When Li₂ThGeSeS₃ in Pm is calculated with HSE (remark: doubtful: the cell and its end members may not have kept one structure), the E_mix (ref. Li₂ThGeSe₄ and Li₂ThGeS₄, both P2/m) is 6.962 meV atom⁻¹.